Sc4PbAsTe2 [P2/m] by DFT-HSE06 (remark: without LO-TO splitting) => highest-frequency Γ mode without LO–TO splitting 246 cm⁻¹